| Crystal | Symmetry | Case | Theory | Remark | 3D percolation barrier for vacancy-mediated O migration [eV] |
|---|---|---|---|---|---|
| LaBiNiGeO6 | R3, No. 146 | ion: O, by: vacancy, directions: 3 | r²SCAN+U (on a learned potential's structures, which DFT didn't relax again where its forces were small, with any size correction from that potential's own relaxations) | here with no correction for the supercell's size | 0.54 |
| Ac4Co3MoO12 (actinium cobalt molybdenum oxide) | P2_1/c, No. 14 | ion: O, by: vacancy, directions: 3 | r²SCAN+U (on a learned potential's structures, which DFT didn't relax again where its forces were small, with any size correction from that potential's own relaxations) | here with no correction for the supercell's size | 0.30 |
| N-phase sodium metaniobate | - | ion: O, by: vacancy, directions: 3 | r²SCAN (on a learned potential's structures, which DFT didn't relax again where its forces were small, with any size correction from that potential's own relaxations) | - | 0.47 |